Simulation summary

Rb2LiHg3F12 (R-3) / r²SCAN shifted to the HSE06 gap / ordinary refractive index at 589 nm 1.78 / refractive index at 589 nm for light polarized along c 1.88
CrTi5(PO4)6 (P1) / r²SCAN+U shifted to the HSE06 gap / index of refraction at 589 nm 1.25
Ca5P3 (I4/mcm) / r²SCAN+rVV10 shifted to the HSE06 gap / ordinary refractive index at 589 nm 3.35 / refractive index at 589 nm for light polarized along c 3.45
Rb6RhF12 (P-1) / r²SCAN shifted to the HSE06 gap / refractive index (589 nm, 41° from c) 1.51 / index of refraction at 589 nm along a principal axis tilted 38° from b 1.61 / refractive index n at 36° from [100] (λ = 589 nm) 1.65
Sr3MgIrO6 (R-3c) / r²SCAN shifted to the HSE06 gap / index of refraction at 589 nm 1.09
NaSeBr4 (P-1) / r²SCAN+rVV10 shifted to the HSE06 gap / index of refraction at 589 nm 2.08
SrTe2 (C2/c) / r²SCAN+rVV10 shifted to the HSE06 gap / index of refraction at 589 nm 1.74
Ti3TeCl7 (P3m1) / r²SCAN+U+rVV10 shifted to the HSE06 gap / ordinary refractive index at 589 nm 2.48 / refractive index at 589 nm for light polarized along c 2.15
NaCoCl4 (P-1) / r²SCAN+U shifted to the HSE06 gap / index of refraction at 589 nm along a principal axis tilted 20° from b 2.04 / refractive index n at 41° from [100] (λ = 589 nm) 2.17 / refractive index (589 nm, 29° from c) 2.38
Sr2IO5 (C2) / r²SCAN shifted to the HSE06 gap / index of refraction at 589 nm 1.24 / α at 589 nm (direct transitions only) 17 per μm
CsTlRhCl6 (P312) / r²SCAN+rVV10 shifted to the HSE06 gap / index of refraction at 589 nm 0.81 / α at 589 nm (direct transitions only) 11 per μm
Pu2F5 (C2/c) / r²SCAN shifted to the HSE06 gap / index of refraction at 589 nm 1.07